According to PBEsol on HSE06 geometries, Al on Ga's site next to Ca on Ga's site in wurtzite GaN (space group P63mc) (charge +1, spin 1, about C1 symmetry, nucleus: Ga with 4 N at 1.92 to 1.96 Å, 4.05 Å from the atom with the most spin) (remark: the isotropic part lacks core polarization) has a Fermi contact term for ⁶⁹Ga of -29.7 MHz and a ⁶⁹Ga anisotropic hyperfine parameter b (A∥ = a + 2b) of 1.12 MHz.
According to HSE, the Fe-Ca pair (Fe_Ga–Ca_Ga) in beta-Ga2O3 (charge -1, spin 5/2, on the Ga site with 6 O at a mean 2.00 Å and the Ga site with 6 O at a mean 2.00 Å, about C1 symmetry, nucleus: Ga with 4 O at 1.80 to 1.86 Å, 3.33 Å from the atom with the most spin) (remark: the isotropic part lacks core polarization) has a Fermi contact term for ⁶⁹Ga of 12.6 MHz and a ⁶⁹Ga anisotropic hyperfine parameter b (A∥ = a + 2b) of 1.19 MHz.